Experimentally, IrNb3 (Pm-3n) has a density of 11.52 g/cm³ and a = 5.135 Å (A15). DFT (PBE) gives A15 IrNb3 a density of 11.37 g/cm³, a mean distance to the nearest neighbour of 2.657 Å, a lattice constant a of 5.162 Å and a mean distance from the Ir site to its 12 nearest neighbours of 2.885 Å. HSE06@PBE predicts that ordered CdSe0.25Te0.75 (I-42m) has a calculated smallest direct gap of 1.267 eV. r²SCAN+rVV10 gives CrAsCl (P3m1) (remark: not the ground state) a density of states within about 0.2 eV of the Fermi level of 0.739 states/eV per atom, a mean Fermi velocity of 2.366 10⁵ m/s, a spin polarisation near the Fermi level of 64.17 % and a largest spin moment on one atom of 3.455 μB. DFT (PBEsol) gives BiNbLi2O6 (R-3) (biaxially strained by +1.6% in the (0001) plane) a volume of 11.4 Å³ per atom.